RPA@r²SCAN predicts that Hf₄AsPTe₄ in C2/m, No. 12 has an energy of mixing from Hf2PTe2 and Hf2AsTe2 in the R-3m structure of -1.354 meV/atom.